DFT results

1. monoclinic HfO2 (space group P21/c), N on O's site next to Si on Hf's site, in its lowest form at each charge: r²SCAN (remark: not checked against measurements) relaxation volume ΔV_rel of the -1 charge state, Fermi energy at the valence band edge 4.0 Å^3, V_rel (q = -1, E_F = CBM) 3.1 Å^3, dE_f/dε_∥ ((001) biaxial strain, tension positive, charge state -1, E_F = E_VBM) 85 meV/%, rate of change of formation energy with axial tensile strain, stress applied along [100] only, charge -1, electron chemical potential at the valence band maximum -23 meV/%
2. c-silicon, O in an interstitial position paired with N in an interstitial position, most stable geometry for each charge state: r²SCAN relaxation volume ΔV_rel of the -1 charge state, Fermi energy at the valence band edge 11.6 Å^3, V_rel (q = -1, E_F = CBM) 14.5 Å^3, lowest (most negative or least positive) strain derivative of the formation energy among defect orientations, (001) biaxial tension, charge state -1, Fermi level at the valence band maximum -180 meV/%, max. slope of formation energy vs. (001) biaxial tensile strain across orientational variants of the defect, q = -1, E_F = VBM 93 meV/%, strain sensitivity of the defect formation energy under [110] uniaxial tensile stress, signed minimum over orientations (q = -1, Fermi level at VBM) -142 meV/%, maximum strain derivative of the defect formation energy over orientations, uniaxial tension along [110], charge state -1, Fermi level at the VBM 65 meV/%
3. magnesium oxide (space group Fm3̄m), vacant Mg site paired with B substituting for Mg, most stable geometry for each charge state: r²SCAN (remark: not checked against measurements) relaxation volume ΔV_rel of the -1 charge state, Fermi energy at the valence band edge 1.4 Å^3, V_rel (q = -1, E_F = CBM) -8.4 Å^3, lowest (most negative or least positive) strain derivative of the formation energy among defect orientations, (001) biaxial tension, charge state -1, Fermi level at the valence band maximum -43 meV/%, max. slope of formation energy vs. (001) biaxial tensile strain across orientational variants of the defect, q = -1, E_F = VBM 25 meV/%, strain sensitivity of the defect formation energy under [110] uniaxial tensile stress, signed minimum over orientations (q = -1, Fermi level at VBM) -48 meV/%, maximum strain derivative of the defect formation energy over orientations, uniaxial tension along [110], charge state -1, Fermi level at the VBM 47 meV/%
4. 4H-SiC (space group P63mc), interstitial Be, in the lowest form on its migration path: HSE (remark: not checked against measurements) relaxation volume ΔV_rel of the +2 charge state, Fermi energy at the valence band edge 2.8 Å^3, V_rel (q = +2, E_F = CBM) 3.6 Å^3
5. alpha-Al2O3 (space group R-3c), F on O's site next to Mg on Al's site, in its lowest form at each charge: HSE (remark: not checked against measurements) relaxation volume ΔV_rel of the +1 charge state, Fermi energy at the valence band edge 6.0 Å^3, V_rel (q = +1, E_F = CBM) 14.2 Å^3
6. hexagonal gallium nitride, vacant Ga site paired with Ca substituting for Ga, minimum-energy geometry along the jump path: r²SCAN (remark: the pair may not be bound; a rival form or path lies close; an unsure charge correction; not checked against measurements) relaxation volume ΔV_rel of the -4 charge state, Fermi energy at the valence band edge 16.2 Å^3, V_rel (q = -4, E_F = CBM) -6.6 Å^3
7. bixbyite In2O3 (space group Ia-3), Al on In's site next to C on O's site, in its lowest form at each charge: DD-r²SCAN (remark: not checked against measurements) relaxation volume ΔV_rel of the +4 charge state, Fermi energy at the valence band edge 14.3 Å^3, V_rel (q = +4, E_F = CBM) 37.0 Å^3, lowest (most negative or least positive) strain derivative of the formation energy among defect orientations, (001) biaxial tension, charge state +4, Fermi level at the valence band maximum -234 meV/%, max. slope of formation energy vs. (001) biaxial tensile strain across orientational variants of the defect, q = +4, E_F = VBM -35 meV/%, strain sensitivity of the defect formation energy under [110] uniaxial tensile stress, signed minimum over orientations (q = +4, Fermi level at VBM) -112 meV/%, maximum strain derivative of the defect formation energy over orientations, uniaxial tension along [110], charge state +4, Fermi level at the VBM 31 meV/%
8. beta-gallium oxide, Zn substituting for Ga, most stable geometry for each charge state: r²SCAN (remark: not checked against measurements) relaxation volume ΔV_rel of the +1 charge state, Fermi energy at the valence band edge 4.5 Å^3, V_rel (q = +1, E_F = CBM) 11.8 Å^3